DFT results

When BaCaS2 (barium calcium sulfide) [R-3m, no. 166] (at 600 kelvin) is calculated with r²SCAN+rVV10, the phonon frequency below which 50% of the heat is carried is 57 cm⁻¹ and the phonon frequency below which 90% of the heat is carried is 162 cm⁻¹. We ran DFT (r2SCAN) on BaB2S4 [Cc, no. 9] (at 600 kelvin) and found that its phonon frequency below which 50% of the heat is carried is 42 cm⁻¹ and its phonon frequency below which 90% of the heat is carried is 348 cm⁻¹. When CdIn4As4Se [R3m, no. 160] (at 600 kelvin) is calculated with r²SCAN+rVV10, the phonon frequency below which 50% of the heat is carried is 32 cm⁻¹ and the phonon frequency below which 90% of the heat is carried is 80 cm⁻¹. When lithium titanium oxyphosphate [Pnma, no. 62] (at 300 kelvin) is calculated with DFT (r2SCAN), the phonon frequency below which 50% of the heat is carried is 87 cm⁻¹ and the phonon frequency below which 90% of the heat is carried is 413 cm⁻¹. When CuVO3F [P-1] (at 600 K) is calculated with DFT (r2SCAN), the phonon frequency below which 50% of the heat is carried is 85 cm⁻¹ and the phonon frequency below which 90% of the heat is carried is 404 cm⁻¹. We ran r²SCAN+rVV10 on nickel(II) thiocyanate [C2/m, no. 12] (at 300 kelvin) and found that its phonon frequency below which 50% of the heat is carried is 65 cm⁻¹ and its phonon frequency below which 90% of the heat is carried is 139 cm⁻¹. When Ca6Sn2NH [Fm-3m, no. 225] (at 600 kelvin) is calculated with DFT (r2SCAN), the phonon frequency below which 50% of the heat is carried is 61 cm⁻¹ and the phonon frequency below which 90% of the heat is carried is 150 cm⁻¹. When L12-ordered Cu3Ag (at 300 kelvin) is calculated with DFT (r2SCAN), the phonon frequency below which 50% of the heat is carried is 75 cm⁻¹ and the phonon frequency below which 90% of the heat is carried is 153 cm⁻¹.